Computed values

DFT (r2SCAN) run on Mo (space group Im3̄m, cubic), substitutional Ti-Cl pair (both on Mo sites), 108-site supercell, 4.15 Å apart, on lattice sites 4.46 Å apart, sharing 2 host neighbours (remark: this method missed its lab check on indium's pairs in Cu and Ag) finished: binding energy (positive if they attract) = 0.014 eV